First-principles data

O migration along NH–Si⁴⁺–CH<sub>2</sub> (NH and CH<sub>2</sub> each substituting for O) at the Si(001)/SiO<sub>2</sub> interface (model B, around site 9, Si–O–Si angles 137° and 151°) / PET-MAD (a learned potential) / energy after the jump minus energy before: -2.23 eV / activation barrier E<sub>a</sub> for the diffusion jump: 1.54 eV
O hopping along Si³⁺-O-Si³⁺ at a Si(111)/SiO2 interface, model A (across 36: Si-O-Si 152°) / PET-MAD (a learned potential) / energy after the jump minus energy before: -0.000122 eV / activation barrier E<sub>a</sub> for the diffusion jump: 0.772 eV
boron diffusion via O-Si⁴⁺-O around site 58 (Si-O-Si bond angles of 127° and 158°) in amorphous SiO<sub>2</sub> in the presence of an O vacancy / PET-MAD (a learned potential) / energy after the jump minus energy before: 0.746 eV / activation barrier E<sub>a</sub> for the diffusion jump: 1.79 eV
platinum jump along Si(IV)-O-Si(IV) in amorphous SiO<sub>2</sub> model A with net charge +1 (across bridge 5, Si-O-Si bond angle of 125°) / PET-MAD (a learned potential) / energy after the jump minus energy before: 0.472 eV / activation barrier E<sub>a</sub> for the diffusion jump: 1.52 eV
Ge hopping along Si²⁺-O-Si⁴⁺ at a rough Si(001)/SiO2 interface (across 15: Si-O-Si 142°) at -4.5% strain / PET-MAD (a learned potential) / energy after the jump minus energy before: 0.763 eV / activation barrier E<sub>a</sub> for the diffusion jump: 1.54 eV
Se hopping along Si⁴⁺-N(for O)-Ge(for Si⁴⁺) in amorphous SiO2, model B (across 2: Si-O-Si 117°) / r2SCAN (VASP, relaxed) / energy after the jump minus energy before: -0.520 eV / activation barrier E<sub>a</sub> for the diffusion jump: 0.338 eV
Be atom diffusing along Si⁰–Si²⁺–O at the interface of SiO<sub>2</sub> with (001)-oriented Si (model A, entry no. 30, Si–Si length 2.39 Å, Si–O–Si angle 141°) / r2SCAN (CP2K, relaxed) / energy after the jump minus energy before: -1.76 eV / activation barrier E<sub>a</sub> for the diffusion jump: 0.199 eV
As hopping along O-Ge(for Si⁴⁺)-O at a Si(001)/SiO2 interface, model A (around 20: Si-O-Si 144° and 132°) / PET-MAD (a learned potential) / energy after the jump minus energy before: -0.923 eV / activation barrier E<sub>a</sub> for the diffusion jump: 0.776 eV
nitrogen jump from one O-site CH<sub>2</sub> to another via Si⁴⁺, around site 19 (Si-O-Si bond angles 139° and 147°) in model A of the Si(110)/SiO<sub>2</sub> interface strained by -1.2% / PET-MAD (a learned potential) / energy after the jump minus energy before: 2.12 eV / activation barrier E<sub>a</sub> for the diffusion jump: 4.17 eV
N hopping along O-Si⁴⁺-O in amorphous SiO2, model A (around 79: Si-O-Si 137° and 138°) / HSE06 (CP2K, on relaxed structures) / energy after the jump minus energy before: -0.130 eV / activation barrier E<sub>a</sub> for the diffusion jump: 1.77 eV
H hopping along Si³⁺-Si³⁺-CH2(for O) at a Si(110)/SiO2 interface, model H (entry 10: Si-Si 2.32 Å, Si-O-Si 122°) / PET-MAD (a learned potential) / energy after the jump minus energy before: 0.106 eV / activation barrier E<sub>a</sub> for the diffusion jump: 1.56 eV
Zn hopping along O-Si⁴⁺-O in amorphous SiO2 with an oxygen vacancy (around 9: Si-O-Si 118° and 126°) / PET-MAD (a learned potential) / energy after the jump minus energy before: 0.664 eV / activation barrier E<sub>a</sub> for the diffusion jump: 1.56 eV
C migration along the NH–Ge–NH path (each NH replacing O, Ge replacing Si⁴⁺) at the Si(001)/SiO<sub>2</sub> interface under -1.0% strain (model A, around site 4, Si–O–Si angles of 126° and 162°) / PET-MAD (a learned potential) / energy after the jump minus energy before: 1.65 eV / activation barrier E<sub>a</sub> for the diffusion jump: 2.61 eV
S hopping along Si¹⁺-Si¹⁺-O at a Si(110)/SiO2 interface, model D (entry 17: Si-Si 2.40 Å, Si-O-Si 128°) at +4.9% strain / PET-MAD (a learned potential) / energy after the jump minus energy before: 2.48 eV / activation barrier E<sub>a</sub> for the diffusion jump: 3.65 eV
O diffusion via Pb (replacing Si⁰) → Si²⁺ → CH<sub>2</sub> (replacing O) in Si(111)/SiO<sub>2</sub> interface model C (entry 45, d(Si–Si) = 2.42 Å, ∠Si–O–Si = 139°) / r2SCAN (VASP, relaxed) / energy after the jump minus energy before: 1.16 eV / activation barrier E<sub>a</sub> for the diffusion jump: 3.60 eV
P hopping along O-Si⁴⁺-O at a Si(001)/SiO2 interface, model B (around 10: Si-O-Si 137° and 121°) / PET-MAD (a learned potential) / energy after the jump minus energy before: 0.748 eV / activation barrier E<sub>a</sub> for the diffusion jump: 2.07 eV
Si⁰–Si²⁺–O diffusion pathway for lithium at the interface between (001) silicon and SiO<sub>2</sub> (model A, entry 12: Si–Si = 2.33 Å, Si–O–Si = 138°) subjected to +4.0% strain / PET-MAD (a learned potential) / energy after the jump minus energy before: 0.523 eV / activation barrier E<sub>a</sub> for the diffusion jump: 0.727 eV
Si hopping along Si⁴⁺-O-Si⁴⁺ in amorphous SiO2, model A (across 1: Si-O-Si 119°) / PET-MAD (a learned potential) / energy after the jump minus energy before: -0.376 eV / activation barrier E<sub>a</sub> for the diffusion jump: 0.758 eV
Ga migration along O-Y-O (Y substituting for Si⁴⁺) at the Si(110)/SiO<sub>2</sub> interface under +4.2% strain (model C, around site 2, Si-O-Si angles 123° and 140°) / HSE06 / energy after the jump minus energy before: 0.233 eV / activation barrier E<sub>a</sub> for the diffusion jump: 0.292 eV
O–Si(IV)–O jump of carbon around site 100 (∠Si–O–Si = 144° and 140°) in model A of amorphous SiO<sub>2</sub> strained by +0.2% / HSE06 / energy after the jump minus energy before: -0.126 eV / activation barrier E<sub>a</sub> for the diffusion jump: 2.47 eV
nitrogen jump along Si¹⁺–B–As with boron on the oxygen site and arsenic on the Si³⁺ site at the +8.5%-strained Si(001)/SiO<sub>2</sub> interface (model B, across the 167° Si–O–Si bridge at site 31) / PET-MAD (a learned potential) / energy after the jump minus energy before: -0.193 eV / activation barrier E<sub>a</sub> for the diffusion jump: 1.95 eV
Si hopping along Si⁴⁺-NH(for O)-Si⁴⁺ in amorphous SiO2, model G (across 21: Si-O-Si 130°) / PET-MAD (a learned potential) / energy after the jump minus energy before: -0.655 eV / activation barrier E<sub>a</sub> for the diffusion jump: 0.883 eV
H hop at Si(110)/SiO<sub>2</sub> (interface model D, path Si¹⁺-O-Si⁴⁺, across #16, Si-O-Si = 140°) / HSE06 (CP2K, on relaxed structures) / energy after the jump minus energy before: -0.0649 eV / activation barrier E<sub>a</sub> for the diffusion jump: 1.03 eV
boron jump along Si(II)–Si(II)–CH<sub>2</sub>, with CH<sub>2</sub> in place of oxygen, at the interface between Si(110) and SiO<sub>2</sub> at a strain of -2.6% (model A, entry 42, Si–Si bond length 2.34 Å, Si–O–Si bond angle 145°) / PET-MAD (a learned potential) / energy after the jump minus energy before: 0.785 eV / activation barrier E<sub>a</sub> for the diffusion jump: 1.16 eV
aluminum diffusion via the Si⁰–Si²⁺–O pathway at a rough SiO<sub>2</sub>/Si(001) interface (entry 8: d(Si–Si) = 2.30 Å, ∠Si–O–Si = 132°) / r2SCAN (CP2K, on a learned potential's structure) / energy after the jump minus energy before: -1.20 eV / activation barrier E<sub>a</sub> for the diffusion jump: 0.413 eV
B hopping along Pb(for Si⁰)-Ge(for Si³⁺)-O at a Si(110)/SiO2 interface, model A (entry 1: Si-Si 2.33 Å, Si-O-Si 125°) / PET-MAD (a learned potential) / energy after the jump minus energy before: -0.619 eV / activation barrier E<sub>a</sub> for the diffusion jump: 2.04 eV
Ge migration along Si¹⁺–O–C (C substituting for Si²⁺) at the Si(110)/SiO<sub>2</sub> interface (model A, crossing 10, Si–O–Si angle 139°) under +4.2% strain / HSE06 (VASP, on relaxed structures) / energy after the jump minus energy before: -1.21 eV / activation barrier E<sub>a</sub> for the diffusion jump: 1.81 eV
B hopping along Si³⁺-N(for O)-Ge(for Si⁴⁺) at a Si(001)/SiO2 interface, model B (across 25: Si-O-Si 153°) at +6.0% strain / PET-MAD (a learned potential) / energy after the jump minus energy before: -0.553 eV / activation barrier E<sub>a</sub> for the diffusion jump: 0.371 eV
O hopping along Si²⁺-BH(for O)-Si⁴⁺ at a thick Si(001)/SiO2 interface, model F (across 25: Si-O-Si 159°) at +2.5% strain / HSE06 (VASP, on a learned potential's structure) / energy after the jump minus energy before: -0.287 eV / activation barrier E<sub>a</sub> for the diffusion jump: 3.35 eV
S jump across Si–O–Si bridge 20 (135°) of the model C Si(111)–SiO<sub>2</sub> interface, following Sn–Se–Ge in place of Si¹⁺–O–Si⁴⁺ / PET-MAD (a learned potential) / energy after the jump minus energy before: 0.0634 eV / activation barrier E<sub>a</sub> for the diffusion jump: 1.03 eV
nitrogen migrating across site 26 along the Si²⁺-B-Si⁴⁺ bridge in +4.0%-strained Si(001)/SiO<sub>2</sub> interface model B (bridging O replaced by B, Si-O-Si angle of 153°) / HSE06 (CP2K, on relaxed structures) / energy after the jump minus energy before: -0.259 eV / activation barrier E<sub>a</sub> for the diffusion jump: 2.26 eV
Te jump along Si²⁺-O-Si³⁺ at SiO<sub>2</sub>/Si(110) (interface model C, across site 28, ∠Si-O-Si = 144°, ε = +3.0%) / HSE06 / energy after the jump minus energy before: 0.840 eV / activation barrier E<sub>a</sub> for the diffusion jump: 1.25 eV